We ran r2SCAN meta-GGA on an In atom (bonded to 6 O; 2.57 Å from the defect) at interstitial H (charge +1; as a hydroxyl; nearest metals Ga at 2.4 Å, In at 2.6 Å, In at 2.6 Å, In at 2.9 Å and Ga at 3.2 Å) in amorphous oxide with a metal composition of In:Ga:Zn = 4:1:1 (remark: not checked against measurements; a learned potential made the glass; without the cell's charged background, about 0.2 eV higher per unit of positive charge; with the core hole its sign may differ) and found that its ΔE_B(In 1s, initial state) with respect to the pristine-film In average is -0.05 eV and its initial-state ΔBE(In 1s) vs. the same atom without the defect is 0.11 eV.
When an In atom (bonded to 5 O; to 6 O without the defect; 3.69 Å from the defect) at interstitial H (charge -1; as a hydroxyl; nearest metals Zn at 2.6 Å, Ga at 2.6 Å, In at 2.8 Å, Ga at 2.9 Å and Zn at 3.3 Å) in amorphous oxide with a metal composition of In:Ga:Zn = 3:2:1 is calculated with r2SCAN meta-GGA (remark: not checked against measurements; a learned potential made the glass; metals trap two of the electrons, and in HSE06 such forms are almost never as stable as charge +1; includes a lasting rearrangement of the glass; without the cell's charged background, about 0.2 eV higher per unit of positive charge; with the core hole its sign may differ), the ΔE_B(In 1s, initial state) with respect to the pristine-film In average is 0.08 eV and the initial-state ΔBE(In 1s) vs. the same atom without the defect is 0.18 eV.